DFT results

| Formula | System | Method | Remark | ¹¹B Fermi contact term A$_{iso}$ [MHz] | ¹¹B anisotropic hyperfine constant b (A∥ = a + 2b) [MHz] |
|---|---|---|---|---|---|
| cubic boron nitride | nitrogen–boron divacancy (VN–VB), charge +2, spin 1, about C3v symmetry, nucleus: B with 4 N at 1.56 to 1.57 Å, 2.9 Å from the atom with the most spin, mean of 6 alike | HSE06 | in a test radical the isotropic part was over 25% off the all-electron value | -0.96 | 0.36 |